Simulation summary

amorphous ternary oxide containing indium and gallium in a mole ratio of 1 to 5, In atom (bonded to 6 O and 1 H; to 6 O without the defect; 1.94 Å from the defect) at interstitial H (charge -1; as H on metal; nearest metals Ga at 1.9 Å, In at 1.9 Å, Ga at 3.0 Å, Ga at 3.2 Å and Ga at 3.5 Å) by HSE06 on r2SCAN geometries (remark: such values missed their lab check, which had only other elements; a learned potential made the glass; usually not the lowest form at this charge; the sign means little, as η is near 1) => ¹¹⁵In NMR quadrupolar coupling parameter C_Q -178 MHz
amorphous In-Zn oxide (In:Zn = 1:2), In atom (bonded to 6 O; 2.61 Å from the defect) at interstitial H (charge +1; as a hydroxyl; nearest metals Zn at 2.3 Å, In at 2.5 Å, In at 2.6 Å, In at 2.8 Å and In at 2.9 Å) by LAK on r2SCAN geometries (remark: such values missed their lab check, which had only other elements; a learned potential made the glass) => ¹¹⁵In NMR quadrupolar coupling parameter C_Q 74 MHz
amorphous In-Ga-Zn oxide (In:Ga:Zn = 1:2:1), In atom (bonded to 5 O at 2.06 to 2.19 Å), defect-free, quenched sample 8 by r²SCAN (remark: such values missed their lab check, which had only other elements; a learned potential made the glass) => ¹¹⁵In NMR quadrupolar coupling parameter C_Q 78 MHz, electric field gradient asymmetry parameter 0.87
amorphous In-Ga-Zn oxide (In:Ga:Zn = 2:3:1), In atom (bonded to 6 O; 2.94 Å from the defect) at an O vacancy with one H 4.2 Å away (charge -1; as H on metal; the missing O was bonded to 2 In and 2 Ga; the metals nearest to the vacant site are In at 1.6 Å, Zn at 1.8 Å, Ga at 1.9 Å, Ga at 3.1 Å and Ga at 3.6 Å) by LAK on r2SCAN geometries (remark: such values missed their lab check, which had only other elements; a learned potential made the glass; it may ionize in a larger cell; metals trap two of the electrons, and in HSE06 such forms are almost never as stable as charge +1) => ¹¹⁵In NMR quadrupolar coupling parameter C_Q 144 MHz
amorphous ternary oxide containing indium and gallium in a mole ratio of 2 to 1, In atom (bonded to 6 O; 2.82 Å from the defect) at interstitial H (charge +1; as a hydroxyl; nearest metals In at 2.5 Å, In at 2.7 Å, In at 2.7 Å, In at 2.8 Å and In at 2.9 Å) by r²SCAN (remark: such values missed their lab check, which had only other elements; a learned potential made the glass) => ¹¹⁵In NMR quadrupolar coupling parameter C_Q 202 MHz, electric field gradient asymmetry parameter 0.09
amorphous In-Ga-Zn oxide (In:Ga:Zn = 2:1:2), In atom (bonded to 5 O; to 6 O without the defect; 2.35 Å from the defect) at an O vacancy (charge +2; the missing O was bonded to 3 In; nearest metals In at 2.3 Å, In at 2.4 Å, In at 2.5 Å, Zn at 3.2 Å and In at 3.4 Å) by r²SCAN (remark: such values missed their lab check, which had only other elements; a learned potential made the glass; includes a lasting rearrangement of the glass) => ¹¹⁵In NMR quadrupolar coupling parameter C_Q 140 MHz, electric field gradient asymmetry parameter 0.78
amorphous In-Ga-Zn-O (In:Ga:Zn = 3:1:1), In atom (bonded to 6 O at 2.08 to 2.32 Å) (the highest in coupling of 3 such), defect-free, quenched sample 5 by r²SCAN (remark: such values missed their lab check, which had only other elements; a learned potential made the glass) => ¹¹⁵In NMR quadrupolar coupling parameter C_Q 152 MHz, electric field gradient asymmetry parameter 0.68
amorphous In-Zn oxide (In:Zn = 1:3), In atom (bonded to 6 O; 3.74 Å from the defect) at an O vacancy with one H 4.1 Å away (charge -1; as H on metal; the missing O was bonded to 1 In and 3 Zn; the metals nearest to the vacant site are In at 1.4 Å, Zn at 1.8 Å, Zn at 2.1 Å, Zn at 2.7 Å and Zn at 3.3 Å) by LAK on r2SCAN geometries (remark: such values missed their lab check, which had only other elements; a learned potential made the glass; it may ionize in a larger cell; metals trap two of the electrons, and in HSE06 such forms are almost never as stable as charge +1) => ¹¹⁵In NMR quadrupolar coupling parameter C_Q 69 MHz